DFT results

Within transition-state theory on RPBE//r2SCAN+rVV10, the reaction SiH2Cl2(g) → SiH2Cl* + Cl* (dissociative adsorption) at two bonded surface atoms (bare Si and bare Si) on H-terminated Si(110) except at the reaction site (surface cell area 1.25 nm²) (remark: r2SCAN+rVV10 missed its lab check on barriers) is found to have a log10 of the gas-surface reaction rate in s⁻¹ per free site at a reactant gas pressure of 1 Torr and 400 °C of -2.2, a log10 of the gas-surface reaction rate in s⁻¹ per free site at a reactant gas pressure of 1 Torr and 600 °C of -1.4, a log10 of the gas-surface reaction rate in s⁻¹ per free site at a reactant gas pressure of 1 Torr and 800 °C of -0.9 and a log10 of the gas-surface reaction rate in s⁻¹ per free site at a reactant gas pressure of 1 Torr and 1000 °C of -0.5. Within transition-state theory on RPBE//r2SCAN+rVV10, the etch step Cl2(g) → Cl (on 1 O) + Cl (on 1 Sn) (Cl2 breaking its Cl-Cl bond) on clean rutile SnO2(110) surface (1.29 nm² supercell) (remark: not checked against measurements; sensitive to the slab's thickness) is found to have a log₁₀[r(1 Torr, 600 °C)/s⁻¹] for reaction from the gas phase (r per free site) of 0.1.